Computed values

r2SCAN gives Y5Ir2Pd [I4/mcm] a nearest neighbours (Y–Ir) of 2.84 Å and a nearest neighbours (Y–Pd) of 3.20 Å.

r2SCAN gives Co7Pd [P-6m2] a nearest neighbours (Co–Co) of 2.44 Å and a nearest neighbours (Co–Pd) of 2.53 Å.

r2SCAN gives tetragonal Cu₄NiY₅ [P4/mmm] a nearest neighbours (Y–Ni) of 2.94 Å and a nearest neighbours (Y–Cu) of 2.98 Å.

r2SCAN gives monoclinic ordered Au₃In₁.₅Al₀.₅ [P2₁/m] a nearest neighbours (Au–Al) of 2.58 Å and a nearest neighbours (Au–In) of 2.77 Å.

r2SCAN predicts that monoclinic Al₄Cu₂Zr [P2₁/m] has a nearest neighbours (Cu–Al) of 2.42 Å and a nearest neighbours (Zr–Al) of 2.88 Å.

r2SCAN predicts that tetragonal hafnium diantimonide [P4/nmm] has a nearest neighbours (Sb–Sb) of 2.91 Å and a nearest neighbours (Hf–Sb) of 3.00 Å.

r2SCAN gives rhombohedral Re₆Eu₂S₁₁ [R-3c] a nearest neighbours (Re–S) of 2.38 Å and a nearest neighbours (Eu–S) of 2.97 Å.

r2SCAN predicts that monoclinic ordered La₃Mg₁.₅Zn₀.₅ [P2₁/m] has a nearest neighbours (La–Zn) of 3.20 Å, a nearest neighbours (La–Mg) of 3.31 Å and a nearest neighbours (La–La) of 3.36 Å.

r2SCAN predicts that rhombohedral Ga₂CaP₂ [R-3m] has a nearest neighbours (Ga–P) of 2.43 Å and a nearest neighbours (Ca–P) of 2.92 Å.

r2SCAN predicts that TiFe6Al [P4/mmm] has a nearest neighbours (Fe–Al) of 2.51 Å, a nearest neighbours (Fe–Fe) of 2.51 Å and a nearest neighbours (Ti–Fe) of 2.51 Å.

r2SCAN+rVV10 predicts that monoclinic CeSrNa₂Br₈ [P2/m] has a nearest neighbours (Ce–Br) of 2.78 Å, a nearest neighbours (Na–Br) of 2.83 Å and a nearest neighbours (Sr–Br) of 2.92 Å.

r2SCAN gives orthorhombic Ga₄CuPtSc₂ [Amm2] a nearest neighbours (Cu–Ga) of 2.50 Å, a nearest neighbours (Ga–Ga) of 2.51 Å, a nearest neighbours (Pt–Ga) of 2.55 Å, a nearest neighbours (Sc–Cu) of 2.77 Å and a nearest neighbours (Sc–Pt) of 2.79 Å.